Simulation summary

formula  symmetry  theory  net magnetic moment μ [μB per atom]
Bi2SbTe3  #164  r2SCAN meta-GGA  0.0
NaPtRhO4  Pmmn  r2SCAN meta-GGA  0.0
TlBiS2  R-3m  r2SCAN+rVV10  0.0
MoSi2N4  #194  r2SCAN meta-GGA  0.0